Simulation summary

Fe2HfF8 in I-42m | r2SCAN meta-GGA | net moment 0.73 μB/atom
TiMnO4 in P2/c, (001) surface, 9.7 Å thick film | r2SCAN+rVV10 (remark: not the ground state) | electron affinity 5.87 eV
YAuSi in P63mc | MS0 | density of states within about 0.4 eV of the Fermi level 0.412 states/eV per atom
PdSeO3 in C2/m | optB88-vdW | energy of formation -0.75 eV/atom
CaAg3In in I4mm | HSE06 hybrid DFT (remark: doubtful: it includes the strain energy of another functional's geometry) | energy of formation -0.16 eV/atom
Cd8Se5Te3 in P3m1, neutral selenium vacancy (V_Se) (site 4 of 5), 48-site supercell, all Δμ = 0 relative to the elemental phases | r2SCAN meta-GGA | defect formation energy 3.33 eV
Mg2La3In in C2/m, Tl substituting for In, 1 in 4 | r2SCAN meta-GGA | lattice constant a 5.591 Å | lattice constant b 16.84 Å | lattice constant c 3.999 Å | mean distance from the doped site to its 8 nearest neighbours 3.428 Å | change in volume per atom 0.107 %
GaAl2BP4 in P3m1, silicon at the boron position (Si_B), on 1 of 4 sublattice sites | r2SCAN meta-GGA | theoretical widest gap near the Fermi level 0.321 eV | theoretical gap between filled and empty levels 0.000 eV
MgLa2CoC in P4/mmm, phosphorus at the carbon position (P_C), on 1 of 6 sublattice sites | r2SCAN meta-GGA | substitution energy -1.68 eV
Fe4CoPt3 in I4/mmm, (100) surface, 3.8 Å film | HISS (remark: doubtful: the cells may be in different spin or electronic states, so their differences needn't come from the stated change) | density of states within about 0.2 eV of the Fermi level 0.254 states/eV per atom | spin polarisation near the Fermi level -13.25 % | largest spin moment on one atom 3.631 μB
MgAu4Zn2Al in R-3m, silicon at the aluminum position (Si_Al), on 1 of 4 sublattice sites | r2SCAN meta-GGA | substitution energy 1.70 eV
SrCaNI in R-3m, (11-20) surface, 9.6 Å thick film | HISS (remark: doubtful: it includes the strain energy of another functional's geometry) | surface energy 0.59 J/m2
Ag2B2SSe3 in P1 | TASK | onset of strong absorption (10 per μm) 3.375 eV | reflectance at 589 nm 22.50 % | refractive index at 589 nm 2.804 | extinction coefficient at 589 nm 0.000 | refractive index at 193 nm 2.312 | extinction coefficient at 193 nm 1.822
TaW3Se5Te3 in P3m1, neutral selenium self-interstitial (Se_i), 48-site supercell, all Δμ = 0 relative to the elemental phases | r2SCAN meta-GGA (remark: doubtful: it includes the strain energy of another functional's geometry) | defect formation energy 3.38 eV
CaFe4Al8 in I4/mmm, neutral iron vacancy (V_Fe), 26-atom simulation cell | r2SCAN meta-GGA | mean outward shift of the defect site's first shell of neighbours 0.016 Å | largest shift of a host atom 0.065 Å
CsTlF2 in C2/m, (001) surface, 5.4 Å thick film | HSE06 hybrid DFT | mean distance to the nearest neighbour 2.641 Å | distance between the film's outermost nuclei 3.786 Å | shortest distance between two atoms 2.472 Å
Cd2HgS2Se in Imm2 | r2SCAN+D3(BJ) | hole mass (harmonic mean over directions) 0.224 m_e
NbVO5 in Pmn2_1 | SOGGA (remark: doubtful: it includes the strain energy of another functional's geometry) | energy of mixing from V2O5 and Nb2O5 in the Pmmn structure 18.66 meV/atom
SrTaNO2 in I4cm, carbon at the nitrogen position (C_N), on 1 of 8 sublattice sites | r2SCAN meta-GGA | substitution energy 4.32 eV
Sb2S2Te in R-3m | PET-OMat-S+D3(BJ) (machine-learned potential) | lowest optical phonon at the zone centre (negative if imaginary) 66.62 cm⁻¹
CaVF4 in I4_1md | MVS | largest spin moment on one atom 2.756 μB
Co2NiAl3 in P4/mmm, neutral aluminum vacancy (V_Al) (next to 4 Co and 4 Ni), 24-atom simulation cell | DFT-LDA | density of states within about 0.4 eV of the Fermi level 0.515 states/eV per atom
SnGe3STe2Se in P1 | SG4 | elastic Debye temperature 243.7 K
Rb2CdSnCl6 in R-3 | TASK | theoretical band gap 3.22 eV
HfMoGe in P31m, scandium at the hafnium position (Sc_Hf), on 1 of 9 sublattice sites | r2SCAN meta-GGA | lattice constant a 7.136 Å | lattice constant c 3.494 Å | mean distance from the doped site to its 11 nearest neighbours 2.931 Å | change in volume per atom 0.174 %
Ca3MgAg2 in P4/mmm, (101) surface, 10.4 Å film | GGA-PBEsol | theoretical band gap 0.00 eV
Sr5Au2Ag in Fmmm, copper at the gold position (Cu_Au) (site 2 of 2), on 1 of 8 sublattice sites | SOGGA11 | density of states within about 0.4 eV of the Fermi level 0.714 states/eV per atom
B2 RuAl, molybdenum at the aluminum position (Mo_Al), on 1 of 16 sublattice sites | LAK | density of states within about 0.4 eV of the Fermi level 0.663 states/eV per atom
ZnCdN12 in P1 | GGA-PBEsol | hole mass (harmonic mean over directions) 3.016 m_e
BaMnAs2O8 in C2/m, neutral hydrogen interstitial (H_i), 36-site supercell, all Δμ = 0 relative to the elemental phases | HSE06 hybrid DFT (remark: not the ground state) | defect formation energy -1.09 eV
LiH3Se2O6 in Pc, neutral oxygen vacancy (V_O) (site 4 of 6), 48-site supercell, all Δμ = 0 relative to the elemental phases | HSE06 hybrid DFT | defect formation energy 2.82 eV
Ta2WB2 in P4/mbm, (100) surface, 15.2 Å film | r2SCAN+SOC | surface energy 3.94 J/m2